We ran MEAM (force field) on rhombohedral Co6Cu (R-3m, no. 166) (+2% biaxial strain in the (0001) plane) and found that its volume is 11.5 Å³ per atom.